DFT results

crystal  symmetry  case  theory  remark  result
Ba0.75Ca0.25Zn2Si2  I4/mmm  random alloy  r2SCAN  -  volume 19.8 Å3/atom
Ag2In2TeSe3  C2  -  r2SCAN+rVV10  -  theoretical smallest direct gap 0.41 eV; theoretical band-gap energy (incl. SOC) 0.33 eV
half-Heusler NbFeSb  -  neutral missing iron atom (VFe), Fe-rich  r2SCAN  -  E_form 2.46 eV
BaAu2O4(001) surface  I4_1/a  terminated by a half layer of O, with Ba beneath  r2SCAN  -  WF 5.25 eV
Bi3In5S12  C2/m  indium self-interstitial (In_i)  r2SCAN with HSE06 band edges  further charges may be stable  E_ZPL (hole capture, initial charge +1) 1.12 eV; relaxation energy E_rel (hole capture, initial charge +1) 0.46 eV; average phonon energy ⟨ħω⟩ for hole trapping at a defect of charge +1 20 meV; lower limit of the Huang-Rhys parameter for hole capture at q = +1 23.0; classical barrier ΔE_b for non-radiative hole capture in the +1 charge state 0.24 eV; PL peak position for radiative hole capture by the +1 charge state 0.66 eV
Cr2AlC MAX phase  -  dilute oxygen replacing carbon (OC)  r2SCAN  -  solution enthalpy at the solid solubility limit 2.92 eV; ΔV on adding the solute 3.4 Å³ per solute atom
Ba2ZnSi2O7  C2/c  potassium replacing barium (KBa)  r2SCAN with HSE06 band edges  further charges may be stable  ε(0/-1) − E_v 1.25 eV; E_c − ε(0/-1) 4.67 eV
Ag2MgSiTe4  I-42m  aluminum replacing silicon (AlSi)  r2SCAN+rVV10 with HSE06 band edges  -  N_unpaired (q = 0) 1; N_unpaired (q = -1) 0.00
GaAl(BO3)2(10-14) surface  R-3  terminated by 2 O, with GaAlB2O2 beneath, from the bulk band edges  r2SCAN  -  VBM depth below vacuum 8.42 eV
C6H6CuN8O4(001) surface  P2_1/c  terminated by N (out of ON2), with N, CH, ON (out of ON2) and N beneath  r2SCAN+rVV10  -  surface energy γ 0.49 J/m2
V3Se4  C2/m  dilute Sn impurity  r2SCAN  it replaces V  solution enthalpy at the solid solubility limit 0.89 eV; ΔV on adding the solute 15.9 Å³ per solute atom
monoclinic HfO2  P2_1/c  tungsten–scandium defect pair (WHf–ScHf)  r2SCAN  -  ε(+1/0) − E_v 2.46 eV; ε(0/-1) − E_v 3.05 eV; ε(-1/-2) − E_v 4.41 eV
Ag2Al2Te3S(110) surface  C2  Te-terminated, with Al, Te and Al beneath, from the bulk band edges  r2SCAN+rVV10  -  electron affinity 3.98 eV
Li16Ta2ON8(0001) surface  R-3  terminated by 3 Li, with 3 N beneath, from the bulk band edges  r2SCAN  -  VBM depth below vacuum 3.51 eV
CaBiS2F(001) surface  P4/nmm  S-terminated, with Bi beneath, from the bulk band edges  r2SCAN+rVV10  -  VBM depth below vacuum 5.15 eV
K2NiF4-type Ca2SiO4  -  silicon self-interstitial (Si_i), in the growth that favours it most  r2SCAN with HSE06 band edges  -  formation energy at the VBM for charge state -2 16.79 eV; formation energy at the VBM for charge state -3 23.84 eV
ZnIn2TeSe3  P1  self-trapped electron  r2SCAN+rVV10  no self-trapped carrier was found  energy gain of the trapped state over the delocalized state 0.00 eV
BaPd2Se4(001) surface  P2_1/m  BaSe-terminated, with Se beneath, from the bulk band edges  HSE06  -  VBM depth below vacuum 3.83 eV
Sc2RuAu(001) surface  P4/mmm  Au-terminated, with Sc beneath  r2SCAN  -  WF 4.59 eV
Nd2US5(011) surface  Pnma  Nd-terminated, with S beneath, from the bulk band edges  r2SCAN  4f levels left out  electron affinity 3.53 eV
WS2  P6_3/mmc  Co_i diffusion, bulk 2H, neutral charge state, unpaired electrons: 1  r2SCAN  -  migration energy in the (0 0 1) plane 1.02 eV
Zn4B6O13  I-43m  nitrogen replacing oxygen (NO), site 2a at 0 0 0  r2SCAN with HSE06 band edges  further charges may be stable  N_unpaired (q = 0) 1; N_unpaired (q = -1) 0.00
cubic spinel ZnIn2O4(100) surface  -  terminated by a half layer of Zn, with In2O4 beneath, from the bulk band edges  r2SCAN  -  VBM depth below vacuum 6.27 eV
(BixSb1−x)2S3 (x = 0.25)  Pnma  randomly mixed alloy  r2SCAN+rVV10  -  mixing enthalpy 0.3 meV per atom; mixing enthalpy interaction parameter 0.004 eV per shared site; ρ 5.12 g/cc; deviation from Vegard's law, (V − V_Vegard)/V_Vegard 0.1 %